DFT results

crystal; symmetry; case; method; remark; result
NbVO5; Pnma; O vacancy, site 4a at 0 0 0; DD-RSH-CAM; "further charges may be stable; The perfect crystal gains by a distortion that a defect or a carrier set off in another calculation, so it is probably unstable at 0 K, and these numbers are for the undistorted form"; "charge-state transition level (+2/+1) referenced to the VBM 3.34 eV; charge-state transition level (+2/+1) under the CBM 1.25 eV"
iron cobalt zinc nitride (Fe2CoZnN); P4/mmm; -; r2SCAN + spin-orbit coupling; -; "orbital contribution to the Fe magnetic moment with spins oriented along the c axis 0.059 μB; orbital contribution to the Zn magnetic moment with spins oriented along the c axis -0.002 μB; m_L(Fe) with spins along the a direction 0.048 μB"
Sc-Pt-Ga compound ScPtGa4; Cmcm; -; r2SCAN; -; "V_zz(Pt) 10.3 ×10²¹ V/m²; asymmetry parameter of the electric field gradient at Pt 0.18"
zinc gallium tin antimonide (ZnGaSnSb3); Imm2; p-type conduction; r2SCAN + spin-orbit coupling; The undoped crystal's own electrons and holes change the coefficient by 10 μV/K or more up to 10¹⁹ per cm³ at 300 K, up to 10²⁰ at 600 K and up to 10²⁰ at 900 K, and the second set's often at heavier doping and lower temperature too. Those values, of which some even have their sign reversed, hang on the gap, and on giving electrons and holes the same relaxation time. r2SCAN can close a real gap; highest power factor normalised by the relaxation time at 900 K with a Seebeck coefficient of magnitude no less than 100 microvolts per K 34 ×10¹⁰ W/(m K² s)